DFT results

compound & space group & method & remark & heat of formation [eV per atom] \\
\hline
Co3Ni8 & C2/m & DFT-r2SCAN & doubtful: it includes the strain energy of another functional's geometry & 0.0 \\
C1 Cr1 N1 Ti3 & Amm2, no. 38 & DFT-r2SCAN & doubtful: it includes the strain energy of another functional's geometry & -0.9 \\